compound; symmetry; method; result; observed
Sc8CP3S3; R-3m; r²SCAN; "unscreened Drude plasma energy 3.14 eV; unscreened plasma energy (minimum over polarisation directions) 2.93 eV; lowest plasmon frequency 18.05 eV; solar absorptance at zero transmittance 60 %; daylight transmission at 10 nm thickness 57 %; hyperbolic bandwidth 0.00 eV"; -
NiB; Pnma, orthorhombic; r²SCAN; "shear modulus μ 122 GPa; modulus of elasticity 319 GPa; Poisson coefficient 0.31; volumetric mass density 7.28 g/cm3; bulk modulus of elasticity 274 GPa; AU 0.10"; NiB (CrB type, Cmcm): density 7.13 g/cm³
Mg4NiBi2; I4/mcm, tetragonal; r²SCAN; "average partial charge on magnesium by Bader partitioning 1.50 e; average partial charge on nickel by Bader partitioning -2.62 e; average partial charge on bismuth by Bader partitioning -1.68 e"; -
RbSn2VBr8; P-1, triclinic; r2SCAN+U+rVV10 shifted to the HSE06 gap; "n(0) 2.11; high-frequency dielectric constant 4.46; refractive index at 589 nm 2.11; optical birefringence (λ → ∞) 0.160; birefringence at 589 nm 0.052; lowest photon energy with direct absorption coefficient α_dir ≥ 1 μm⁻¹ 1.93 eV"; -
Cu3NbSeS3; R3m, rhombohedral; r2SCAN + SOC; "energy separation of the spin-split valence bands 0.00 meV; energy separation of the spin-split conduction bands 0.00 meV; spin-splitting coefficient αCB 0.07 eV Å"; -
Mn2Pt9Bi; P4/mmm; r²SCAN; theoretical fundamental gap including spin–orbit effects 0.00 eV; -
AlSBr; C2/m, monoclinic; r2SCAN+rVV10; "3p-projected electron count per Al site in the occupied bands 1.6; 3p-projected electron count per S site in the occupied bands 4.7; mean energy of the filled sulfur 3p states measured from the valence band edge -2.43 eV; 4p-projected electron count per Br site in the occupied bands 5.4; mean energy of the filled bromine 4p states measured from the valence band edge -1.57 eV"; -
lecontite (NH4NaSO4·2H2O); -; r2SCAN+rVV10; "average QTAIM atomic volume of Na 8.4 Å³; average QTAIM atomic volume of N 16.6 Å³; average QTAIM atomic volume of H 2.1 Å³; average QTAIM atomic volume of S 3.6 Å³; average QTAIM atomic volume of O 18.3 Å³"; -